Calculated properties

Calculations on a dangling bond on a Ga atom bonded to three N, with H added, near the interface of Si₃N₄ on GaN(11̄00) (z = 0.6 Å into GaN, with z = 0 at interface 1) with DFT-r2SCAN (remark: one site in one model; a lower structure may be missing; not checked against measurements) yield a binding energy of H (positive for bound) referenced to the H interstitial 5.3 Å deep in GaN, E_F at midgap of GaN of 0.57 eV and a binding energy (positive if bound) relative to interstitial H 5.3 Å into the GaN, Fermi level at the CBM of GaN of 2.57 eV.